| Crystal | Space group | Functional | Formation enthalpy [eV atom⁻¹] |
|---|---|---|---|
| tetragonal Sc2TiRu3 | P4/mmm | DFT-r2SCAN | -0.67 |
| orthorhombic Pd3Ag2Ga | Cmmm | DFT-r2SCAN | -0.34 |
| monoclinic Pd3Cu2Ga4 | C2/m | DFT-r2SCAN | -0.38 |
| tetragonal Pt9In2Bi | P4/mmm | DFT-r2SCAN | -0.32 |
| hexagonal Ba4SrIn5Sn | P-6m2 | DFT-r2SCAN | -0.63 |
| Y3Ga2Ge3 | I4cm | DFT-r2SCAN | -0.80 |
| orthorhombic SmNiGa4 | Cmcm | DFT-r2SCAN | -0.58 |
| tetragonal CsIn3 | I-4m2 | DFT-r2SCAN | -0.28 |